DFT (r2SCAN) gives rhombohedral potassium magnesium silicide (K$_6$MgSi$_8$) (R-3c) a calculated band gap of 2.0 eV.
r2SCAN+rVV10 predicts that tetragonal SrAgPoF (P4/nmm) has a density of 7.50 g/cm³, an energy above competing phases of 16 meV/atom and a cohesive energy of 4.15 eV/atom.
vdW-DF3-opt2 predicts that orthorhombic thallium gold sulfide (TlAuS) (Cmcm) has a density of 8.99 g/cm³.
DFT (r2SCAN) gives α-Ga$_2$O$_3$ (R-3c) an energy of formation of -2.1 eV per atom. Experiment gives Ga2O3 (C2/m) a formation enthalpy of -1080 kJ/mol (298 K).
hybrid DFT (HSE06) gives CsK2Zn3As3 (P63/mcm) a calculated band gap of 1.2 eV.
DFT (r2SCAN) gives tetragonal ruthenium zinc phosphide (Ru$_3$ZnP$_2$) (P-4m2) a bulk modulus of 208 GPa.
r2SCAN+U gives rhombohedral ZrVO$_3$(PO$_4$) (R3) an energy of formation of -2.9 eV per atom.
DFT (r2SCAN) gives rhombohedral scandium carbide (ScC$_6$) (R-3m) a density of 3.02 g/cm³, an energy above competing phases of 189 meV/atom, a cohesive energy of 7.10 eV/atom and a states at Fermi level of 0.22 per eV per atom.
DFT (r2SCAN) predicts that SrBe2N2 (I4/mcm) (no spin) has a shear modulus of 75 GPa and a Young's modulus of 184 GPa.
DFT (r2SCAN) predicts that Gd6ReC3 (C2/m) has a volume of 23 Å³ per atom.
r2SCAN+D4 predicts that orthorhombic LuOCl (Pmmn) has a volume of 21 Å³ per atom.
r2SCAN+rVV10 gives orthorhombic Co(NH$_2$)$_2$ (Ibam) a volume of 9 Å³ per atom.
r2SCAN+U predicts that orthorhombic lanthanum praseodymium iron oxide (LaPrFe$_2$O$_6$) (Pmc2$_1$) (remark: 4f moments left out) has a largest atomic moment of 3.93 μB, a magnetisation of 0.00 T and a lead of parallel spins over the best other order of -236 meV per magnetic atom.
r2SCAN+U predicts that triclinic MnAs$_2$O$_7$ (P-1) has a density of 3.98 g/cm³ and an energy above competing phases of 2 meV/atom.
hybrid DFT (HSE06) gives Rb2Te2 (Pbam) a calculated band gap of 1.6 eV.
r2SCAN+U gives Mg3Ni2Ga2O8 (C2/m) an energy of formation of -2.2 eV per atom.
DFT-PBE predicts that hexagonal zirconium antimonide (ZrSb) (P6$_3$/mmc) has an energy of formation of -0.7 eV per atom.
DFT (r2SCAN) gives LaBe2H7 (Pc) a volume of 9 Å³ per atom.
DFT-PBEsol predicts that Li2Si2O5 (P1) has a net moment of 0.0 μB per atom.
DFT (r2SCAN) predicts that monoclinic LuPS (P2$_1$/m) has a shear modulus of 61 GPa and a Young's modulus of 149 GPa.
hybrid DFT (HSE06) gives monoclinic intermetallic Cs$_5$InSn$_3$ (P2$_1$/m) a calculated band gap of 0.7 eV.
vdW-DF3-opt2 gives monoclinic KSbO (P2$_1$/m) a density of 4.07 g/cm³, an energy above competing phases of 114 meV/atom and a states at Fermi level of 0.01 per eV per atom.
hybrid DFT (HSE06) gives cubic lithium titanium oxide (Li$_4$TiO$_4$) (P-43m) a volume of 9 Å³ per atom.
rev-vdW-DF2 predicts that 2H-TaTe$_2$ (P6$_3$/mmc) has a density of 9.13 g/cm³, an energy above competing phases of 36 meV/atom and a states at Fermi level of 0.90 per eV per atom. Measurements on TaTe2 (phase not stated) find a density of 9.4 g/cm³ (monoclinic).